Computed values

With PBEsol on HSE06 geometries, we obtain for Nb on Si's site in 4H-SiC [P63mc] (4H polytype, charge -1, spin 1, on the quasi-cubic site of Si, about C3v symmetry, nucleus: C with 3 Si at 1.85 Å and 1 Nb at 2.23 Å, 2.23 Å from the atom with the most spin) an isotropic ¹³C hyperfine coupling a of -9.74 MHz, an axial ¹³C hyperfine coupling b (A∥ = a + 2b) of -0.09 MHz and a net spin on the atom (in its Voronoi cell) of 0.047 electrons. With r2SCAN on HSE06 geometries, we obtain for Os on C's site in C [Fd-3m] (charge -1, spin 1/2, about C3v symmetry, nucleus: C with 4 C at 1.51 to 1.55 Å, 3.82 Å from the atom with the most spin, mean of 3 alike) (remark: in a test radical the isotropic part was over 25% off the all-electron value) an isotropic ¹³C hyperfine coupling a of 48.4 MHz and an axial ¹³C hyperfine coupling b (A∥ = a + 2b) of 2.08 MHz.